Hg2SiTe4 [I-42m] | PET-MAD-S 1.6 (machine-learned potential) | atomic volume 34.8 Å^3/atom